DFT results

[r2SCAN+U] NH4NaMnP2O7·3H2O [#9]: stiffness matrix element C11 = 95.2 GPa, stiffness matrix element C12 = 28.6 GPa, stiffness matrix element C13 = 31.6 GPa, stiffness matrix element C22 = 70.4 GPa, stiffness matrix element C23 = 28.6 GPa, stiffness matrix element C33 = 87.1 GPa
[r2SCAN+rVV10 shifted to the HSE06 gap] OsY4Br4 [#15]: static index of refraction (electronic only) = 2.89, electronic part of the relative permittivity (ε_el) = 8.34, n at 589 nm = 3.62, birefringence in the long-wavelength limit = 0.117, birefringence (λ = 589 nm) = 1.096, threshold energy for direct absorption of 1 per micrometer = 1.50 eV